1. VPt2Pd6 (Fmmm), (100) surface, 5.8 Å film: r²SCAN+SOC electronic DOS in a window of about ±0.2 eV centered on the Fermi energy 0.960 states/eV per atom
2. Pb₅SnS₃Te₂Se (Cm, #8): PBEsol median photon energy of the optical transitions 2.137 eV, mixing enthalpy with respect to Cm SnPb₅S₃Te₃ and Cm SnPb₅S₃Se₃ -6.130 meV/atom
3. W₃TaS₅Te₃ (Pm, #6), Vac_Te (q = 0) (site 1 of 3), calculated in a cell of 24 atoms: BEEF-vdW electronic DOS in a window of about ±0.4 eV centered on the Fermi energy 0.405 states/eV per atom
4. Pt₂MoSi₃ (Pmc2₁, #26), Pt_Si (q = 0) (next to 4 Mo and 2 Pt), 24 atoms per supercell, pure elements as reference: HSE06 (remark: doubtful: it includes the strain energy of another functional's geometry) ΔE_f 2.84 eV
5. Zn₃Pd₂Sc₃(101̄0) slab (P6̄2m, #189), 6.0 Å thick film: HISS+SOC theoretical energy band gap 0.00 eV
6. Hf2TaAu (P4/mmm), neutral Ta-on-Hf antisite, 32-atom cell, from the pure elements: r2SCAN ΔE_f 0.56 eV
7. Al₆Y (P4/nbm, #125), Sr_Y, substitution level 1/4: PBEsol energy of substitution 0.91 eV
8. InZnCsCl₆(112̄0) slab (P312, #149), 9.7 Å thick film: HSEsol theoretical minimum direct energy gap 4.865 eV
9. Ag₅Au(110) slab (P4/mmm, #123), 4.1 Å thick film: AM05 specific surface energy 1.27 J/m^2
10. In₃Rh₂Sc₃(101̄0) slab (P6̄2m, #189), 19.2 Å thick film: rMS-RPBEl (remark: doubtful) electronic DOS in a window of about ±0.2 eV centered on the Fermi energy 0.587 states/eV per atom
11. GaMgPd₄Y₆ (I4/mmm, #139): SevenNet-l3i5 (machine-learned potential) B_0 69 GPa
12. AuBaSb (P6₃/mmc, #194), Cs_Ba, substitution level 1/8: r2SCAN theoretical HOMO-LUMO energy gap ΔE_HL 0.000 eV
13. Ga₃Pd₂Mg₂ (C2/m, #12): r²SCAN+SOC electronic DOS in a window of about ±0.2 eV centered on the Fermi energy 0.252 states/eV per atom
14. Lu4B3C4 (P2/m), Se substituting for C (site 2 of 2), 1 in 16: PBEsol cell length a 3.369 Å, unit-cell parameter b 3.466 Å, c-axis length 11.87 Å, average distance from the dopant atom to the nearest neighboring atom 2.007 Å, per-atom volume change ΔV/V_0 2.645 %
15. Ba2MnCrP4O14 (P1): r2SCAN (remark: doubtful) effective mass of electrons 2.63 m₀
16. AgAu₈Pd₂, (110) slab, thickness ≈ 8 Å, indices referred to the ordered cell, Ni substituted for the outermost Au: r2SCAN magnetic moment 0.09 Bohr magnetons per atom
17. NbMo2Se6 (Cm), sheet, 2 layers: rVV10 electronic DOS in a window of about ±0.2 eV centered on the Fermi energy 0.511 states/eV per atom
18. AgTi₂ (I4/mmm, #139): WC electronic DOS in a window of about ±0.4 eV centered on the Fermi energy 0.788 states/eV per atom
19. InHf₃N (Cmcm, #63), Sn_In, substitution level 1/6: HSE12s electronic DOS in a window of about ±0.4 eV centered on the Fermi energy 0.388 states/eV per atom
20. IrZr₃(101) slab (I4̄2m, #121), 12.5 Å thick film: r2SCAN electronic DOS in a window of about ±0.2 eV centered on the Fermi energy 1.128 states/eV per atom
21. WNb₆C₂N₅ (P1, #1), N_C (q = 0) (next to 6 Nb), 28 atoms per supercell, pure elements as reference: r2SCAN ΔE_f -2.07 eV
22. SnLiS₂ (R3̄m, #166): rev-vdW-DF2 electronic DOS in a window of about ±0.4 eV centered on the Fermi energy 0.356 states/eV per atom
23. FeSi-type RuSi (P213), Co substituting for Ru, 1 in 16: r2SCAN net spin magnetic moment per cell 1.068 μ_B, largest on-site spin moment 1.195 μ_B
24. Rh4Cu5 (I4/mmm): HISS electronic DOS in a window of about ±0.4 eV centered on the Fermi energy 0.552 states/eV per atom